DFT results

When Se3 Te1 W2 (P3m1) is calculated with r²SCAN, the Kurtz–Perry effective second-harmonic generation coefficient dKP is 16.2 pm/V, the d_max for E(2ω) ∥ E(ω) is 25.2 pm/V and the Miller δ is 0.010 pm/V.
We ran r²SCAN+U on B1 Nb1 Ni2 O6 (Pnma) and found that its theoretical bandgap is 3.3 eV.
We ran HSE06+SOC on holes in Br1 Cl1 Pb1 (Pnma) and found that its Seebeck coefficient at 600 K and a carrier concentration of 1e+18 cm⁻³ is 730 μV/K, its Seebeck coefficient at 600 K and a carrier concentration of 1e+19 cm⁻³ is 532 μV/K, its Seebeck coefficient at 600 K and a carrier concentration of 1e+20 cm⁻³ is 336 μV/K and its Seebeck coefficient at 600 K and a carrier concentration of 1e+21 cm⁻³ is 155 μV/K.
When Bi1 O9 V3 (C222₁) is calculated with r²SCAN, the theoretical lowest direct energy gap with spin–orbit effects is 2.82 eV.
We ran r²SCAN on Ga1 Mg1 N1 O1 (Pca2₁) and found that its RMS atomic displacement (Mg, a axis, 298 K) is 0.071 angstrom, its root-mean-square displacement of magnesium atoms along b at 298 K is 0.071 angstrom, its √⟨u_c²⟩ of Mg at 298 K is 0.076 angstrom, its RMS atomic displacement (Ga, a axis, 298 K) is 0.061 angstrom, its root-mean-square displacement of gallium atoms along b at 298 K is 0.064 angstrom and its √⟨u_c²⟩ of Ga at 298 K is 0.062 angstrom.
We ran r²SCAN on Ga1 N1 O2 Zn2 (Cmc2₁) and found that its static k value is 10.
When electrons in Hf3 N2 O3 (Cmc2₁) is calculated with r²SCAN+SOC, the (S²σ/τ)_max at room temperature is 19 ×10¹⁰ W/(m K² s), the (S²σ/τ)_max at T = 600 K is 41 ×10¹⁰ W/(m K² s) and the (S²σ/τ)_max at T = 900 K is 55 ×10¹⁰ W/(m K² s).
When permingeatite (Cu₃SbSe₄) is calculated with r²SCAN, the median phonon energy weighted by contribution to the resistivity at 77 K is 8.5 meV.